Computed values

| Crystal | Symmetry | System | Method | Remark | Result |
|---|---|---|---|---|---|
| EtSH adsorbed on Ge(111), with one H on each top Ge atom | - | coverage 0.80 × 10¹⁴ cm⁻², molecular state | r2SCAN+rVV10 | - | net Bader charge of the adsorbate -0.01 e; adsorbate-induced shift of the vacuum level 0.07 eV |
| clean rutile SnO₂(110) | - | ordered monolayer of the amine C18H39N (R-NH2 → RNH2*, R = octadecyl) | rev-vdW-DF2 | not checked against measurements; sensitive to the slab's thickness; a small difference, which magnifies errors; at one density or more, not every molecule is bonded to the surface | ΔE_rxn per additional molecule for a coverage change from 3.11 to 4.66 nm⁻² (exothermic if negative) -1.7 eV |
| SiBrCH₃* dissociation into CH₃* and SiBr* on Mo(110) | - | - | harmonic transition-state theory on r2SCAN+rVV10//rev-vdW-DF2 | the same calculation in rev-vdW-DF2 missed its lab check on barriers | log10 of the forward rate coefficient in s⁻¹ at 200 °C 9.4; log10 of the forward rate coefficient in s⁻¹ at 300 °C 10.0; log10 of the forward rate coefficient in s⁻¹ at 400 °C 10.4 |
| beta-Ga₂O₃ | C2/m | Fe-F pair (Fe_Ga–F_O), charge-state-specific ground-state geometry | r²SCAN | not checked against measurements | (+/0) thermodynamic transition level above the valence band edge 2.47 eV; pressure coefficient of the (+1/0) transition level relative to the valence band maximum 14 meV/GPa; pressure coefficient of the energy separation from the (+1/0) level up to the CBM 31 meV/GPa |